Computed values

| Crystal | System | Functional | Remark | Result |
|---|---|---|---|---|
| silanol-terminated alpha-cristobalite SiO2 (101) surface, 4.9 OH nm⁻², all single silanols | etch step (*CH2)(*O)2SiF + HCl(g) → (*O)2SiClF + *CH3 (HCl breaking the Si-C back bond; CH2 in place of one of the site's O neighbours), periodic surface cell, 1.63 nm² in area | HSE06-D3(BJ)//r2SCAN+rVV10 | not checked against measurements | binding energy of the reactant on the surface before reaction (negative if bound) -0.48 eV; reaction energy relative to the separated reactants 0.27 eV |
| otherwise H-covered Si(110) | reaction GeH3SiH3(g) → GeH2SiH3* + H* (dissociative adsorption) at two bonded surface atoms (bare Si and bare Si), 1.25 nm² cell | RPBE//r2SCAN+rVV10 | not checked against measurements | reactant Ead (negative for exothermic adsorption) 0.12 eV; reaction energy ΔE (separated reactants → product) -1.70 eV |